First-principles data

1. Co-Pt-Ni compound Co3Pt3Ni2 (space group Immm), (100) facet, slab thickness = 9.1 Å: r2SCAN meta-GGA net moment 1.09 μB per atom
2. scandium rhodium silicide (ScRh3Si7) (space group R-3c), gallium atom occupying a silicon lattice site (Ga(Si)) (9-fold site), 1/28 substitution: r2SCAN meta-GGA lattice constant a 7.542 Å, lattice constant c 19.63 Å, mean distance from the doped site to its 9 nearest neighbours 2.619 Å, change in volume per atom 0.393 %
3. ThCs2IBr5 (space group I4mm): r2SCAN meta-GGA volume 42.2 Å³ per atom
4. rock salt strontium monosulfide (110), slab thickness = 6.3 Å: HSE06 hybrid DFT electron affinity 2.07 eV